Computed values

HSE06 predicts that the (Ga$_{\mathrm{Zn}}$–Vac$_{\mathrm{In}}$) defect complex in monoclinic ZnGaInO$_4$ (P2/m) (with its cations ordered, on the In site with 6 O neighbours at a mean 2.19 Å, net spin 1 μB at charge -1 and 0 μB at charge -2) has a mass-weighted displacement ΔQ between the charge states (-1/-2) of 2.94 amu^½ Å and a largest displacement of an atom between the charge states (-1/-2) of 0.19 Å.